non-crystalline In–Ga–Zn oxide with [In]:[Ga]:[Zn] = 1:2:1, O atom (neighbours Ga at 1.89 Å (which has 4 O), Zn at 1.97 Å (4 O), Zn at 2.06 Å (4 O), In at 2.15 Å (5 O)), quenched sample no. 2, free of defects, convolved with a 1 eV broadening function, energies calibrated on the observed peak of ZnO; LAK with a full core hole on r²SCAN geometries (remark: not checked against measurements; a learned potential made the glass); O K-edge σ_abs at peak 1 of 2: 1.04 Mb; cross section at the 2nd of 2 maxima in the O K-edge NEXAFS: 0.98 Mb
low-density non-crystalline InGaZnO₄ (mass density 5.53 g/cm³), O atom (neighbours Ga at 1.94 Å (which has 5 O), Zn at 2.02 Å (4 O), In at 2.11 Å (5 O), Zn at 2.27 Å (5 O)), quenched sample no. 4, free of defects, convolved with a 1 eV broadening function, energies calibrated on the observed peak of ZnO; r²SCAN with half a core hole (remark: not checked against measurements; a learned potential made the glass); O K-edge σ_abs at peak 1 of 3: 0.87 Mb; cross section at the 2nd of 3 maxima in the O K-edge NEXAFS: 1.10 Mb; maximum cross-section of the 3rd of 3 peaks in the O K-edge absorption spectrum: 0.59 Mb
non-crystalline In–Ga–Zn oxide with [In]:[Ga]:[Zn] = 1:1:4, O atom (neighbours Zn at 2.01 Å (which has 4 O), In at 2.15 Å (5 O), In at 2.16 Å (6 O), Zn at 2.18 Å (5 O)), quenched sample no. 2, free of defects, convolved with a 1 eV broadening function, energies calibrated on the observed peak of ZnO; LAK with a full core hole on r²SCAN geometries (remark: not checked against measurements; a learned potential made the glass); O K-edge σ_abs at peak 1 of 4: 0.83 Mb; cross section at the 2nd of 4 maxima in the O K-edge NEXAFS: 0.73 Mb; maximum cross-section of the 3rd of 4 peaks in the O K-edge absorption spectrum: 0.60 Mb; cross section at the 4th of 4 maxima in the O K-edge XANES: 0.38 Mb
amorphous In-Ga-Zn oxide (In:Ga:Zn = 3:1:1), O atom (neighbours Ga at 1.89 Å (which has 4 O), Zn at 1.97 Å (3 O), Zn at 2.09 Å (5 O), In at 2.16 Å (5 O); 2.58 Å from the defect) at an O vacancy (charge +2; the missing O was bonded to 2 In and 2 Zn; nearest metals In at 2.2 Å, In at 2.3 Å, Zn at 2.4 Å, Zn at 2.8 Å and Zn at 3.0 Å), 1 eV broadening, energy scale calibrated to ZnO's measured peak; r²SCAN with a full core hole (remark: not checked against measurements; a learned potential made the glass); O K-edge σ_abs at peak 1 of 2: 1.29 Mb; cross section at the 2nd of 2 maxima in the O K-edge NEXAFS: 0.83 Mb
amorphous In-Ga-Zn oxide (In:Ga:Zn = 1:1:2), O atom (neighbours Zn at 1.90 Å (which has 3 O), Zn at 1.98 Å (4 O), Zn at 2.00 Å (4 O), In at 2.24 Å (6 O); 2.55 Å from the defect) at an O vacancy (charge +2; the missing O was bonded to 2 In and 2 Zn; nearest metals Zn at 2.1 Å, In at 2.1 Å, In at 2.5 Å, Zn at 2.7 Å and Zn at 3.3 Å), 1 eV broadening, energy scale calibrated to ZnO's measured peak; r²SCAN with a full core hole (remark: not checked against measurements; a learned potential made the glass); O K-edge σ_abs at peak 1 of 3: 0.92 Mb; cross section at the 2nd of 3 maxima in the O K-edge NEXAFS: 0.75 Mb; maximum cross-section of the 3rd of 3 peaks in the O K-edge absorption spectrum: 0.50 Mb
non-crystalline In–Ga–Zn oxide with [In]:[Ga]:[Zn] = 10:1:1, O atom (neighbours In at 2.08 Å (which has 6 O), In at 2.18 Å (6 O), In at 2.26 Å (6 O), In at 2.63 Å (5 O); 2.6 Å from the defect) at an O vacancy (charge 0; the missing O was bonded to 2 In and 1 Zn; nearest metals In at 1.7 Å, In at 1.9 Å, Zn at 2.1 Å, In at 3.4 Å and In at 3.5 Å), broadened by 1 eV, energy scale aligned to the experimental peak of ZnO; r²SCAN with a full core hole (remark: not checked against measurements; a learned potential made the glass; it may ionize in a larger cell); O K-edge σ_abs at peak 1 of 2: 1.15 Mb; cross section at the 2nd of 2 maxima in the O K-edge NEXAFS: 0.69 Mb
non-crystalline In–Ga–Zn oxide with [In]:[Ga]:[Zn] = 4:2:3, O atom (neighbours Zn at 1.89 Å (which has 4 O), In at 2.04 Å (5 O), In at 2.05 Å (5 O)), quenched sample no. 3, free of defects, convolved with a 1 eV broadening function, energies calibrated on the observed peak of ZnO; LAK with a full core hole on r²SCAN geometries (remark: not checked against measurements; a learned potential made the glass); O K-edge σ_abs at peak 1 of 4: 0.76 Mb; cross section at the 2nd of 4 maxima in the O K-edge NEXAFS: 0.84 Mb; maximum cross-section of the 3rd of 4 peaks in the O K-edge absorption spectrum: 0.69 Mb; cross section at the 4th of 4 maxima in the O K-edge XANES: 0.36 Mb
amorphous In-Ga-Zn oxide (In:Ga:Zn = 1:3:6), O atom (of a hydroxyl; neighbours Zn at 1.94 Å (which has 3 O), Zn at 2.01 Å (4 O), Zn at 2.15 Å (4 O); H at 0.994 Å; 0.99 Å from the defect) at interstitial H (charge +1; as a hydroxyl; nearest metals Zn at 2.4 Å, Zn at 2.5 Å, Zn at 2.5 Å, Zn at 2.6 Å and Ga at 2.8 Å), 1 eV broadening, energy scale calibrated to ZnO's measured peak; LAK with a full core hole on r²SCAN geometries (remark: not checked against measurements; a learned potential made the glass); O K-edge σ_abs at peak 1 of 2: 1.00 Mb; cross section at the 2nd of 2 maxima in the O K-edge NEXAFS: 1.74 Mb
non-crystalline In–Ga–Zn oxide with [In]:[Ga]:[Zn] = 5:1:3, O atom (neighbours Zn at 1.84 Å (which has 3 O), Zn at 2.01 Å (5 O), In at 2.18 Å (6 O), In at 2.22 Å (6 O); 3.13 Å from the defect) at an O vacancy (charge +2; the missing O was bonded to 1 Ga and 2 Zn; nearest metals Zn at 2.4 Å, Zn at 2.5 Å, Ga at 2.7 Å, In at 2.9 Å and Ga at 3.4 Å), broadened by 1 eV, energy scale aligned to the experimental peak of ZnO; LAK with a full core hole on r²SCAN geometries (remark: not checked against measurements; a learned potential made the glass); O K-edge σ_abs at peak 1 of 3: 0.74 Mb; cross section at the 2nd of 3 maxima in the O K-edge NEXAFS: 0.87 Mb; maximum cross-section of the 3rd of 3 peaks in the O K-edge absorption spectrum: 0.64 Mb
amorphous In-Ga-Zn oxide (In:Ga:Zn = 2:1:1), mean spectrum of 8 random O atoms, defect-free, quenched sample 2, 1 eV broadening, energy scale calibrated to ZnO's measured peak; LAK with a full core hole on r²SCAN geometries (remark: not checked against measurements; a learned potential made the glass); O K-edge σ_abs at peak 1 of 2: 0.86 Mb; cross section at the 2nd of 2 maxima in the O K-edge NEXAFS: 0.73 Mb
amorphous In-Zn mixed oxide with a molar In-to-Zn ratio of 1:1, O atom (neighbours Zn at 1.93 Å (which has 4 O), In at 2.08 Å (5 O), Zn at 2.12 Å (4 O), In at 2.24 Å (6 O); 2.93 Å from the defect) at an O vacancy (charge +2; the missing O was bonded to 1 In and 3 Zn; nearest metals Zn at 2.3 Å, Zn at 2.3 Å, Zn at 2.5 Å, In at 2.5 Å and Zn at 3.0 Å), broadened by 1 eV, energy scale aligned to the experimental peak of ZnO; LAK with a full core hole on r²SCAN geometries (remark: not checked against measurements; a learned potential made the glass); O K-edge σ_abs at peak 1 of 3: 0.86 Mb; cross section at the 2nd of 3 maxima in the O K-edge NEXAFS: 0.64 Mb; maximum cross-section of the 3rd of 3 peaks in the O K-edge absorption spectrum: 0.52 Mb
amorphous In-Ga oxide (In:Ga = 3:1), O atom (neighbours Ga at 1.89 Å (which has 5 O), In at 2.11 Å (6 O), In at 2.15 Å (6 O)), defect-free, quenched sample 1, 1 eV broadening, energy scale calibrated to ZnO's measured peak; LAK with a full core hole on r²SCAN geometries (remark: not checked against measurements; a learned potential made the glass); O K-edge σ_abs at peak 1 of 2: 0.96 Mb; cross section at the 2nd of 2 maxima in the O K-edge NEXAFS: 0.71 Mb
amorphous Ga2O3, O atom (neighbours Ga at 1.83 Å (which has 5 O), Ga at 1.83 Å (5 O), Ga at 1.95 Å (5 O)), defect-free, quenched sample 1, 1 eV broadening, energy scale calibrated to ZnO's measured peak; LAK with a full core hole on r²SCAN geometries (remark: not checked against measurements; a learned potential made the glass); O K-edge σ_abs at peak 1 of 4: 1.19 Mb; cross section at the 2nd of 4 maxima in the O K-edge NEXAFS: 0.71 Mb; maximum cross-section of the 3rd of 4 peaks in the O K-edge absorption spectrum: 0.71 Mb; cross section at the 4th of 4 maxima in the O K-edge XANES: 0.51 Mb
amorphous In-Zn mixed oxide with a molar In-to-Zn ratio of 1:3, O atom (neighbours Zn at 1.94 Å (which has 5 O), In at 2.08 Å (5 O), In at 2.16 Å (6 O)), quenched sample no. 2, free of defects, convolved with a 1 eV broadening function, energies calibrated on the observed peak of ZnO; LAK with a full core hole on r²SCAN geometries (remark: not checked against measurements; a learned potential made the glass); O K-edge σ_abs at peak 1 of 3: 0.77 Mb; cross section at the 2nd of 3 maxima in the O K-edge NEXAFS: 0.95 Mb; maximum cross-section of the 3rd of 3 peaks in the O K-edge absorption spectrum: 0.36 Mb
non-crystalline In–Ga–Zn oxide with [In]:[Ga]:[Zn] = 5:1:6, O atom (of a hydroxyl; neighbours Zn at 2.01 Å (which has 4 O), In at 2.17 Å (5 O), Zn at 2.32 Å (5 O); H at 0.990 Å; 0.99 Å from the defect) at interstitial H (charge +1; as a hydroxyl; nearest metals Zn at 2.4 Å, Zn at 2.4 Å, In at 2.5 Å, Zn at 2.8 Å and In at 2.9 Å), broadened by 1 eV, energy scale aligned to the experimental peak of ZnO; LAK with a full core hole on r²SCAN geometries (remark: not checked against measurements; a learned potential made the glass); O K-edge σ_abs at peak 1 of 3: 1.06 Mb; cross section at the 2nd of 3 maxima in the O K-edge NEXAFS: 1.02 Mb; maximum cross-section of the 3rd of 3 peaks in the O K-edge absorption spectrum: 0.42 Mb
glassy In₂O₃, O atom (neighbours In at 2.09 Å (which has 6 O), In at 2.14 Å (5 O), In at 2.17 Å (6 O), In at 2.20 Å (5 O); 3.01 Å from the defect) at an O vacancy (charge 0; the missing O was bonded to 4 In; nearest metals In at 1.6 Å, In at 1.8 Å, In at 2.2 Å, In at 2.5 Å and In at 3.6 Å), broadened by 1 eV, energy scale aligned to the experimental peak of ZnO; r²SCAN with half a core hole (remark: not checked against measurements; a learned potential made the glass); O K-edge σ_abs at peak 1 of 2: 0.83 Mb; cross section at the 2nd of 2 maxima in the O K-edge NEXAFS: 1.09 Mb
amorphous In-Ga-Zn oxide (In:Ga:Zn = 1:3:2), O atom (neighbours Ga at 1.79 Å (which has 4 O), Zn at 1.93 Å (5 O), Zn at 1.94 Å (4 O)), defect-free, quenched sample 2, 1 eV broadening, energy scale calibrated to ZnO's measured peak; LAK with a full core hole on r²SCAN geometries (remark: not checked against measurements; a learned potential made the glass); O K-edge σ_abs at peak 1 of 4: 0.93 Mb; cross section at the 2nd of 4 maxima in the O K-edge NEXAFS: 0.95 Mb; maximum cross-section of the 3rd of 4 peaks in the O K-edge absorption spectrum: 0.93 Mb; cross section at the 4th of 4 maxima in the O K-edge XANES: 0.51 Mb
amorphous In-Ga mixed oxide with a molar In-to-Ga ratio of 1:1, mean spectrum of 8 random O atoms, quenched sample no. 2, free of defects, convolved with a 1 eV broadening function, energies calibrated on the observed peak of ZnO; r²SCAN with a full core hole (remark: not checked against measurements; a learned potential made the glass); O K-edge σ_abs at peak 1 of 2: 0.90 Mb; cross section at the 2nd of 2 maxima in the O K-edge NEXAFS: 0.84 Mb